Calculated properties

B2 Be1 C1 Ca1 [#62] was studied in r²SCAN, where its V/N equals 10.0 Å3/atom.
N5 Nb4 U1 [#194] was studied in r²SCAN, where its V/N equals 11.4 Å3/atom.
Cs1 K1 Pt1 [#62] was studied in r²SCAN, where its V/N equals 35.6 Å3/atom.
Mn3 O8 Ti3 [#14] was studied in r2SCAN+U, where its V/N equals 11.7 Å3/atom.